ferroelectric orthorhombic hafnium oxide, Lu_Hf defect, charge 0, spin 1/2, about C1 symmetry, nucleus: O with 2 Hf at 2.03 to 2.14 Å and 1 Lu at 2.43 Å, 2.34 Å from the atom with the most spin by r2SCAN on HSE06 geometries (remark: a lower, rearranged state exists; the defect's images may have set the spin's place; the electron may be partly the host's own) → CQ(¹⁷O) -6.42 MHz, net unpaired spin inside the atomic Voronoi polyhedron 0.394 electrons
monoclinic InGaZnO₄ (IGZO) (space group P2/m), Nᵢ defect, Ga and Zn ordered in rows, charge 0, spin 1/2, about Cs symmetry, nucleus: O with 1 N at 1.34 Å and 2 In at 2.15 Å, 1.34 Å from the atom with the most spin by DFT-HSE06 (remark: the sign means little, as η is near 1) → CQ(¹⁷O) 10.7 MHz, EFG asymmetry (Vxx − Vyy)/Vzz 0.97
zircon-type ZrSiO₄, (F_O + Hᵢ) complex, charge +1, spin 1/2, about C1 symmetry, nucleus: O with 1 Si at 1.61 Å and 2 Zr at 2.21 to 2.23 Å, 2.21 Å from the atom with the most spin by PBEsol on HSE06 geometries (remark: this charge is never the stable one; the sign means little, as η is near 1) → CQ(¹⁷O) -2.39 MHz
monoclinic zirconia (space group P2₁/c), (Nb_Zr + Sc_Zr) complex, charge +1, spin 1/2, about C1 symmetry, nucleus: O with 2 Zr at 2.18 to 2.26 Å and 1 Sc at 2.20 Å, with the most spin by r2SCAN on HSE06 geometries (remark: a lower, rearranged state exists) → CQ(¹⁷O) -12.5 MHz, net unpaired spin inside the atomic Voronoi polyhedron 0.722 electrons